[LDA] rhombohedral ordered K₀.₅Li₀.₅LuO₂ (R3m), compare: mixture: V0 (LDA) = 13.17 A^3/atom, LDA formation energy = -3.121 eV atom⁻¹
[LDA] cubic PbMoO₃, compare: mixture: V0 (LDA) = 12.25 A^3/atom, LDA formation energy = -1.864 eV atom⁻¹, highest LDA on-site magnetic moment = 0.00 μB
[LDA] cubic La₄InS₃ (Pm3̄m), compare: mixture: V0 (LDA) = 26.23 A^3/atom, LDA formation energy = -1.727 eV atom⁻¹
[LDA] Sc2TcCu (Fm-3m), compare: elements: V0 (LDA) = 15.71 A^3/atom, LDA formation energy = -0.261 eV atom⁻¹
[LDA] La2Ge (I4/mmm), compare: elements: V0 (LDA) = 27.79 A^3/atom, LDA formation energy = -0.621 eV atom⁻¹, highest LDA on-site magnetic moment = 0.00 μB
[LDA] tetragonal Li₂NdAgBi (P4/nmm), compare: mixture (remark: 4f levels left out): V0 (LDA) = 20.45 A^3/atom, LDA formation energy = -0.549 eV atom⁻¹
[LDA] orthorhombic MnPd₂ (Immm), compare: structure: V0 (LDA) = 13.60 A^3/atom, LDA formation energy = -0.066 eV atom⁻¹, highest LDA on-site magnetic moment = 3.39 μB
[LDA] orthorhombic Li₃UF₆ (Cmcm), compare: mixture: V0 (LDA) = 9.85 A^3/atom, LDA formation energy = -3.232 eV atom⁻¹, highest LDA on-site magnetic moment = 2.45 μB
[LDA] orthorhombic Pd₈Ge (Cmmm), compare: mixture: V0 (LDA) = 14.64 A^3/atom, LDA formation energy = -0.184 eV atom⁻¹
[LDA] tetragonal ZnMn₄N₅ (I4/m), compare: mixture: V0 (LDA) = 8.36 A^3/atom, LDA formation energy = -0.279 eV atom⁻¹, highest LDA on-site magnetic moment = 2.38 μB
[LDA] rhombohedral ZnAlSbTe (R3m), compare: mixture: V0 (LDA) = 27.72 A^3/atom, LDA formation energy = -0.265 eV atom⁻¹
[LDA] rhombohedral Sn₂GeAs₂ (R3̄m), compare: mixture: V0 (LDA) = 22.46 A^3/atom, LDA formation energy = -0.007 eV atom⁻¹